First-principles data

an O vacancy with added F near the interface of amorphous SiO2 on amorphous InGaZnO4 (model 2), 5.7 Å into the amorphous SiO2 from interface 2 / DFT-r2SCAN (remark: one site in one model; one charge is only metastable; the same calculation in HSE06 missed its lab check) / trap energy E_T − E_V for the +1/0 transition, with respect to the a-InGaZnO₄ valence band 2.92 eV
O vacancy whose neighbors include 2 N in place of 2 O, near the interface of a-Al₂O₃ on a-InGaZnO₄, 2.4 Å into the amorphous InGaZnO4 from interface 1 / DFT-r2SCAN (remark: one site in one model; the glass itself may hold the carrier; a nearby site is lower; a lower state of another sort isn't counted; the defect moves or rebonds away from this site; includes a wider rearrangement of the stack; the same calculation in HSE06 missed its lab check) / trap energy E_T − E_V for the +4/+3 transition, with respect to the a-InGaZnO₄ valence band 1.35 eV / trap energy E_T − E_V for the +4/0 transition, with respect to the a-InGaZnO₄ valence band 1.35 eV / trap energy E_T − E_V for the +3/0 transition, with respect to the a-InGaZnO₄ valence band 1.35 eV